## monoclinic Al₄GeO₈ in C2/m, No. 12, neutral V_O (next to 2 Al and 1 Ge), pure-element reservoirs, 26-atom supercell
DFT (LDA) results
remark: doubtful: it includes the strain energy of another functional's geometry
ΔE_f: 6.03 eV

## tetragonal Bi₂O₂Se in I4/mmm, No. 139, neutral Se_Bi, pure-element reservoirs, 25-atom supercell
DFT-PBEsol results
remark: doubtful: it includes the strain energy of another functional's geometry
ΔE_f: 2.81 eV

## monoclinic GaAl₃O₆ in Cm, No. 8, neutral V_O (site 2 of 6), pure-element reservoirs, 30-atom supercell
DFT-PBE results
ΔE_f: 5.30 eV

## monoclinic In₅P₂AsSb₂ in Cm, No. 8, neutral V_In (next to 1 P and 3 Sb), pure-element reservoirs, 30-atom supercell
DFT (LDA) results
remark: doubtful: it includes the strain energy of another functional's geometry
ΔE_f: 2.33 eV

## trigonal Al₂AsP in P3m1, No. 156, neutral V_Al (next to 3 As and 1 P), pure-element reservoirs, 36-atom supercell
DFT-PBE results
ΔE_f: 3.94 eV

## GeSiO4 in Cmmm, neutral O vacancy (next to 2 Ge and 1 Si), 24-atom cell, from the pure elements
PBE+D3(BJ) results
remark: doubtful: it includes the strain energy of another functional's geometry
ΔE_f: 4.41 eV

## orthorhombic HfZr₂TiO₈ in Cmm2, No. 35, neutral V_O (site 2 of 4), pure-element reservoirs, 24-atom supercell
SevenNet-0 (machine-learned potential) results
ΔE_f: 5.48 eV

## monoclinic In₄S₅Se in C2, No. 5, neutral Se_S (site 3 of 3), pure-element reservoirs, 40-atom supercell
PET-OMat-S (machine-learned potential) results
ΔE_f: 0.15 eV

## Mg2TiSiO6 in Cm, neutral O vacancy (next to 1 Si), 30-atom cell, from the pure elements
DFT-PBE results
ΔE_f: 5.74 eV

## orthorhombic AgAl₃ in Cmmm, No. 65, neutral Al_Ag, supercell of 32 atoms, under silver-rich conditions
SCAN results
remark: doubtful: it includes the strain energy of another functional's geometry
ΔE_f: 0.14 eV

## orthorhombic FeSbO₄ in Cmmm, No. 65, neutral V_Sb, pure-element reservoirs, 24-atom supercell
DFT-r2SCAN results
remark: doubtful: it includes the strain energy of another functional's geometry
ΔE_f: 10.51 eV

## orthorhombic SrCuO₂ in Cmcm, No. 63, neutral V_O (6-fold site), pure-element reservoirs, 32-atom supercell
SevenNet-0 (machine-learned potential) results
ΔE_f: 3.61 eV

## trigonal In₂GaP₃ in P3m1, No. 156, neutral Ga_P (next to 1 Ga and 3 In), pure-element reservoirs, 24-atom supercell
PBE+D3(BJ) results
remark: doubtful: it includes the strain energy of another functional's geometry
ΔE_f: 1.99 eV

## rhombohedral Sc₃AlN₄ in R3̄m, No. 166, neutral V_Al, pure-element reservoirs, 32-atom supercell
DFT (LDA) results
remark: doubtful: it includes the strain energy of another functional's geometry
ΔE_f: 8.44 eV

## post-perovskite CaIrO₃, neutral V_O (5-fold site), pure-element reservoirs, 30-atom supercell
SevenNet-0 (machine-learned potential) results
ΔE_f: 2.92 eV

## monoclinic WSSe in Pm, No. 6, neutral V_Se (site 2 of 4), pure-element reservoirs, 24-atom supercell
PBE+D3(BJ) results
ΔE_f: 3.14 eV

## tetragonal AlSb in I4̄m2, No. 119, neutral V_Sb, 54-atom supercell at +1.6% equibiaxial strain parallel to (001), Al-rich growth conditions
DFT-PBE results
remark: doubtful: it includes the strain energy of another functional's geometry
ΔE_f: 2.95 eV

## cubic BAs, neutral V_B, supercell of 54 atoms, under arsenic-rich conditions
PET-OMat-S+D3(BJ) (machine-learned potential) results
ΔE_f: 2.00 eV

## Zr₂CS MAX phase in P6₃/mmc, No. 194, neutral V_S, pure-element reservoirs, 32-atom supercell
DFT (LDA) results
remark: doubtful: it includes the strain energy of another functional's geometry
ΔE_f: 4.93 eV

## rhombohedral TiSiC₂ in R3m, No. 160, neutral C_Ti, pure-element reservoirs, 64-atom supercell
DFT-r2SCAN results
remark: doubtful: it includes the strain energy of another functional's geometry
ΔE_f: 4.28 eV

## trigonal In₄PAsSb₂ in P3m1, No. 156, neutral Sb_P, biaxially strained by -0.75% in the (0001) plane (ordered-cell indices), supercell of 32 atoms, chemical potentials of the pure elements
DFT-PBEsol results
ΔE_f: 0.22 eV

## trigonal In₂GaSb₃ in P3m1, No. 156, neutral Sb_In (site 1 of 2), pure-element reservoirs, 24-atom supercell
DFT-PBE results
remark: doubtful: it includes the strain energy of another functional's geometry
ΔE_f: 1.59 eV

## erlichmanite (OsS₂), neutral Os_S, supercell of 24 atoms, under sulfur-rich conditions
DFT-PBE results
remark: doubtful
ΔE_f: 5.41 eV

## monoclinic Al₂AsSb in Cm, No. 8, neutral V_Sb (site 1 of 2), pure-element reservoirs, 32-atom supercell
DFT-r2SCAN results
remark: doubtful: it includes the strain energy of another functional's geometry
ΔE_f: 3.87 eV

## orthorhombic CaSO₄ in Pmn2₁, No. 31, neutral V_S, pure-element reservoirs, 24-atom supercell
vdW-DF-cx results
remark: doubtful: it includes the strain energy of another functional's geometry
ΔE_f: 12.35 eV

## ferroelectric orthorhombic HfO₂, neutral Hᵢ, supercell of 24 atoms, under hafnium-rich conditions
TPSS results
remark: doubtful: it includes the strain energy of another functional's geometry
ΔE_f: 3.08 eV

## monoclinic Ga₅P₂As₃ in Cm, No. 8, neutral Ga_P, pure-element reservoirs, 30-atom supercell
DFT (LDA) results
remark: doubtful: it includes the strain energy of another functional's geometry
ΔE_f: 2.06 eV

## trigonal Hf₂P₂S in P3̄m1, No. 164, neutral V_S, pure-element reservoirs, 30-atom supercell
DFT-PBEsol results
remark: doubtful: it includes the strain energy of another functional's geometry
ΔE_f: 3.26 eV

## wurtzite LiBr, neutral Brᵢ, supercell of 36 atoms, under lithium-rich conditions
DFT-r2SCAN results
ΔE_f: 5.14 eV

## monoclinic ZrMoSe₂Te₂ in Pm, No. 6, neutral V_Se (site 2 of 2), pure-element reservoirs, 24-atom supercell
DFT (LDA) results
ΔE_f: 2.80 eV

## VIr3 in Pm-3m, neutral O interstitial, 32-atom cell, V-rich
r²SCAN+rVV10 results
ΔE_f: 1.74 eV

## β-MnO₂ in P4₂/mnm, No. 136, neutral V_Mn, supercell of 24 atoms, under manganese-rich conditions
DFT-PBEsol results
ΔE_f: 7.39 eV